DFT results

Task: estimate the LAK on r2SCAN geometries result for an O atom (bonded to 3 In; 2.68 Å from the defect) at an O vacancy (charge +2; the missing O was bonded to 3 In; nearest metals In at 2.2 Å, In at 2.3 Å, In at 2.3 Å, In at 3.6 Å and In at 3.6 Å) in amorphous In-Ga oxide (In:Ga = 3:1) (remark: such values missed their lab check; a learned potential made the glass).
Answer: ¹⁷O quadrupolar coupling constant C_Q 5.38 MHz

Q: What does LAK on r2SCAN geometries give for an O atom (bonded to 1 In and 3 Zn; 3.60 Å from the defect) at an O vacancy holding one H (charge +1; as H on metal; the missing O was bonded to 2 In and 1 Ga; nearest metals In at 2.1 Å, In at 2.1 Å, Ga at 2.8 Å, Zn at 3.7 Å and Ga at 3.9 Å) in a-In–Ga–Zn–O with cation ratio In:Ga:Zn = 2:1:1 (remark: such values missed their lab check; a learned potential made the glass; includes a lasting rearrangement of the glass)?
A: The ¹⁷O quadrupolar coupling constant C_Q is 4.51 MHz.

Q: What does DFT (r2SCAN) give for an O atom (bonded to 1 In, 1 Ga and 1 Zn; 2.73 Å from the defect) at interstitial H (charge -1; as H on metal; nearest metals Ga at 1.6 Å, Ga at 2.4 Å, In at 2.4 Å, Zn at 2.5 Å and Zn at 3.2 Å) in a-In–Ga–Zn–O with cation ratio In:Ga:Zn = 1:1:2 (remark: such values missed their lab check; a learned potential made the glass; usually not the lowest form at this charge)?
A: The ¹⁷O quadrupolar coupling constant C_Q is 3.68 MHz and the asymmetry ηQ of the quadrupole coupling tensor is 0.59.

Task: estimate the LAK on r2SCAN geometries result for an O atom (bonded to 1 In and 3 Zn; 3.54 Å from the defect) at an O vacancy holding one H (charge +1; as H on metal; the missing O was bonded to 2 In and 2 Zn; nearest metals Zn at 1.8 Å, Zn at 2.3 Å, In at 2.5 Å, In at 2.6 Å and Zn at 2.8 Å) in amorphous In-Zn-O with In:Zn = 1:3 (remark: such values missed their lab check; a learned potential made the glass).
Answer: ¹⁷O quadrupolar coupling constant C_Q -2.34 MHz